{"formula": "4L-WSe2 in the AbA/BaB/AbA/BaB stacking configuration", "case": "bottom-up stacking notation, uppercase anions", "xc": "HSE06-D3(BJ) on r²SCAN+rVV10 geometries", "remark": "not checked against measurements", "electrostatic potential step (vacuum above minus below) [mV]": -0.1, "out-of-plane 2D polarization (positive upward) [pC/m]": -0.001}
{"formula": "bilayer of GaSe-type In2SSe (S-In-In-Se from the bottom) on InSe in AbbA AbbA stacking", "case": "stacking notation starts at the bottom, capitals mark anions, common in-plane lattice imposed on the layers", "xc": "HSE06-D3(BJ) on r²SCAN+rVV10 geometries", "remark": "not checked against measurements", "electrostatic potential step (vacuum above minus below) [mV]": 204.2}
{"formula": "an antiparallel bilayer of PtSe2 in AbC AcB stacking", "case": "at +4% biaxial strain, sites lettered from the bottom, anions in capitals", "xc": "HSE06-D3(BJ) on r²SCAN+rVV10 geometries", "remark": "not checked against measurements", "electrostatic potential step (vacuum above minus below) [mV]": 90.5}
{"formula": "a bilayer of H-MoSTe (S-Mo-Te from the bottom) on MoSe2 in AbA AbA stacking", "case": "sites lettered from the bottom, anions in capitals, strained to a common lattice", "xc": "optB86b-vdW", "remark": "not checked against measurements", "electrostatic potential step (vacuum above minus below) [mV]": 1385.7}
{"formula": "a parallel bilayer of H-WTe2 on H-MoTe2 in AbA BcB stacking", "case": "sites lettered from the bottom, anions in capitals, strained to a common lattice", "xc": "optB86b-vdW", "remark": "not checked against measurements", "electrostatic potential step (vacuum above minus below) [mV]": -12.6, "interlayer shear mode of rigid layers [cm-1]": 14.8, "interlayer breathing mode of rigid layers [cm-1]": 23.1}
{"formula": "bilayer HfS2 stacked AbC AcB with one layer rotated in plane by 180°", "case": "bottom-up stacking notation, uppercase anions", "xc": "HSE06-D3(BJ) on r²SCAN+rVV10 geometries", "remark": "not checked against measurements", "electrostatic potential step (vacuum above minus below) [mV]": 24.3}
{"formula": "a 5-layer stack of BN in Ab Ba Cb Ba Ab stacking", "case": "sites lettered from the bottom, anions in capitals", "xc": "HSE06-D3(BJ) on r²SCAN+rVV10 geometries", "remark": "not checked against measurements", "electrostatic potential step (vacuum above minus below) [mV]": 0.0, "out-of-plane 2D polarization (positive upward) [pC/m]": 0.000}
{"formula": "bilayer of H-MoSTe (Te-Mo-S from the bottom) on WSe2 midway between AbA BaB and AbA CbC stacking", "case": "stacking notation starts at the bottom, capitals mark anions, common in-plane lattice imposed on the layers", "xc": "rev-vdW-DF2", "remark": "not checked against measurements", "electrostatic potential step (vacuum above minus below) [mV]": -1363.6}
{"formula": "bilayer of WSSe (S-W-Se from the bottom) midway between AbA BcB and AbA CaC stacking", "case": "bottom-up stacking notation, uppercase anions", "xc": "optB86b-vdW", "remark": "not checked against measurements", "electrostatic potential step (vacuum above minus below) [mV]": 1379.4}
{"formula": "a bilayer of α-In2Se3 (fourfold side down) in AbBcA AbBcA stacking", "case": "sites lettered from the bottom, anions in capitals", "xc": "optB86b-vdW", "remark": "not checked against measurements; rough, as the gap is nearly or fully closed; a layer's own planes slip at some shifts, so it may keep its form only by symmetry", "electrostatic potential step (vacuum above minus below) [mV]": -1886.5}
{"formula": "a parallel bilayer of SnS2 on GaS in AbbA BcA stacking", "case": "sites lettered from the bottom, anions in capitals, strained to a common lattice", "xc": "optB86b-vdW", "remark": "not checked against measurements", "electrostatic potential step (vacuum above minus below) [mV]": -58.5, "interlayer shear mode of rigid layers [cm-1]": 17.0, "interlayer breathing mode of rigid layers [cm-1]": 31.9}
{"formula": "antiparallel bilayer of SnS2 on GaSe midway between AbbA BaC and AbbA CbA stacking", "case": "stacking notation starts at the bottom, capitals mark anions, common in-plane lattice imposed on the layers", "xc": "optB86b-vdW", "remark": "not checked against measurements", "electrostatic potential step (vacuum above minus below) [mV]": -112.4}